{"formula": "cubic U3BaRb4O12", "sg": "Im-3m, #229", "xc": "r²SCAN", "mean Bader atomic volume of rubidium [Å^3]": 24.1, "mean Bader atomic volume of barium [Å^3]": 22.5, "mean Bader atomic volume of uranium [Å^3]": 14.5, "mean Bader atomic volume of oxygen [Å^3]": 15.7}
{"formula": "cubic CoFeTaHf", "sg": "F-43m, #216", "xc": "r²SCAN", "mean Bader atomic volume of hafnium [Å^3]": 13.1, "mean Bader atomic volume of tantalum [Å^3]": 15.9, "mean Bader atomic volume of iron [Å^3]": 15.7, "mean Bader atomic volume of cobalt [Å^3]": 15.4}
{"formula": "tetragonal GaSc5Ge2", "sg": "I4/mcm, #140", "xc": "r²SCAN", "mean Bader atomic volume of scandium [Å^3]": 13.6, "mean Bader atomic volume of gallium [Å^3]": 36.6, "mean Bader atomic volume of germanium [Å^3]": 28.7}
{"formula": "TiSn4O10", "sg": "P-1", "xc": "r²SCAN", "mean Bader atomic volume of titanium [Å^3]": 7.0, "mean Bader atomic volume of tin [Å^3]": 9.8, "mean Bader atomic volume of oxygen [Å^3]": 13.0}
{"formula": "CdSbS2Br", "sg": "C2/m", "xc": "r²SCAN", "mean Bader atomic volume of cadmium [Å^3]": 17.0, "mean Bader atomic volume of antimony [Å^3]": 22.7, "mean Bader atomic volume of sulfur [Å^3]": 26.2, "mean Bader atomic volume of bromine [Å^3]": 34.4}
{"formula": "hexagonal In2IrNiMg4", "sg": "P-6m2, #187", "xc": "r²SCAN", "mean Bader atomic volume of magnesium [Å^3]": 7.0, "mean Bader atomic volume of nickel [Å^3]": 30.0, "mean Bader atomic volume of iridium [Å^3]": 39.9, "mean Bader atomic volume of indium [Å^3]": 26.6}
{"formula": "hexagonal V3Zn2O8", "sg": "P63mc, #186", "xc": "r²SCAN+U", "mean Bader atomic volume of zinc [Å^3]": 9.6, "mean Bader atomic volume of vanadium [Å^3]": 6.9, "mean Bader atomic volume of oxygen [Å^3]": 12.2}
{"formula": "monoclinic C10H16BrN3", "sg": "Cc, #9", "xc": "r²SCAN+rVV10", "mean Bader atomic volume of carbon [Å^3]": 9.7, "mean Bader atomic volume of hydrogen [Å^3]": 5.7, "mean Bader atomic volume of nitrogen [Å^3]": 15.8, "mean Bader atomic volume of bromine [Å^3]": 43.4}
{"formula": "K2NaCo(NO2)6", "sg": "Fm-3", "xc": "r²SCAN+U", "mean Bader atomic volume of potassium [Å^3]": 18.7, "mean Bader atomic volume of sodium [Å^3]": 9.1, "mean Bader atomic volume of cobalt [Å^3]": 7.9, "mean Bader atomic volume of nitrogen [Å^3]": 6.8, "mean Bader atomic volume of oxygen [Å^3]": 14.1}
{"formula": "rhombohedral Ta3NpK2O12", "sg": "R-3m, #166", "xc": "r²SCAN", "mean Bader atomic volume of potassium [Å^3]": 23.9, "mean Bader atomic volume of neptunium [Å^3]": 13.2, "mean Bader atomic volume of tantalum [Å^3]": 9.0, "mean Bader atomic volume of oxygen [Å^3]": 16.2}
{"formula": "La2NiSi3", "sg": "Fmmm", "xc": "r²SCAN", "mean Bader atomic volume of lanthanum [Å^3]": 22.3, "mean Bader atomic volume of nickel [Å^3]": 18.0, "mean Bader atomic volume of silicon [Å^3]": 21.4}
{"formula": "KScF4", "sg": "C2/m", "xc": "r²SCAN", "mean Bader atomic volume of potassium [Å^3]": 20.5, "mean Bader atomic volume of scandium [Å^3]": 8.1, "mean Bader atomic volume of fluorine [Å^3]": 16.9}